Computed values

Within r2SCAN meta-GGA, SrTiTeO6 (space group P312) is found to have a mass density of 4.76 g cm⁻³, a signed distance to the hull of all other phases (positive above) of -39 meV/atom and an E_coh per atom of 5.32 eV per atom.

Within r²SCAN+rVV10, LiZn2GaSe4 (space group I-42m) is found to have a mass density of 4.80 g cm⁻³ and an E_coh per atom of 3.27 eV per atom.

Mn4RhS8 (space group C2/m) was studied in r2SCAN meta-GGA, where its mass density equals 4.22 g cm⁻³, its signed distance to the hull of all other phases (positive above) equals 44 meV/atom and its E_coh per atom equals 4.03 eV per atom.

Measurements on NbN (NaCl type, Fm-3m) find a cohesive energy of 7.405 eV per atom. Measurements on NbN (hexagonal) find a density of 8.43 g/cm³. Within r2SCAN meta-GGA, ε-NbN (space group P63/mmc) is found to have a mass density of 8.21 g cm⁻³, an E_coh per atom of 6.70 eV per atom and a N(EF) of 0.597 per eV per atom.

Within r2SCAN meta-GGA, ScPuO4 (space group R-3m) is found to have a mass density of 8.42 g cm⁻³, a signed distance to the hull of all other phases (positive above) of 20 meV/atom and an E_coh per atom of 6.48 eV per atom.

Within r²SCAN+rVV10, SnSe3 (space group P2_1/m) is found to have a mass density of 5.35 g cm⁻³, a signed distance to the hull of all other phases (positive above) of 158 meV/atom and an E_coh per atom of 3.07 eV per atom.

Within r2SCAN meta-GGA, YFe2Ge2 (space group I4/mmm) is found to have a mass density of 6.87 g cm⁻³, a signed distance to the hull of all other phases (positive above) of -27 meV/atom, an E_coh per atom of 4.72 eV per atom and a N(EF) of 0.32 per eV per atom.

Within r2SCAN meta-GGA, Hf16Ti16C32O (space group R3m) (ISPIN = 1) is found to have a mass density of 9.08 g cm⁻³, an E_coh per atom of 7.45 eV per atom and a N(EF) of 0.151 per eV per atom.

Within r2SCAN meta-GGA, Pd4C (space group Pm-3m) is found to have a mass density of 10.55 g cm⁻³, an E_coh per atom of 4.55 eV per atom and a N(EF) of 0.675 per eV per atom.

AgCuZrTe3 (space group C2/m) was studied in r2SCAN meta-GGA, where its mass density equals 6.64 g cm⁻³, its signed distance to the hull of all other phases (positive above) equals 19 meV/atom and its E_coh per atom equals 3.79 eV per atom.

Within r2SCAN meta-GGA, Sr3V2O8 (space group R-3) is found to have a mass density of 4.46 g cm⁻³ and an E_coh per atom of 6.01 eV per atom.

ScPtAl (space group Pnma) was studied in r2SCAN meta-GGA, where its mass density equals 8.47 g cm⁻³, its signed distance to the hull of all other phases (positive above) equals -94 meV/atom, its E_coh per atom equals 5.66 eV per atom and its N(EF) equals 0.43 per eV per atom.